Simulation summary

Within PET-MAD-S 1.6 (machine-learned potential), the point defect Alᵢ× in rhombohedral Al₆Ag (R-3m) (silver-rich, 28 atoms/cell) is found to have a ΔEf of 3.78 eV.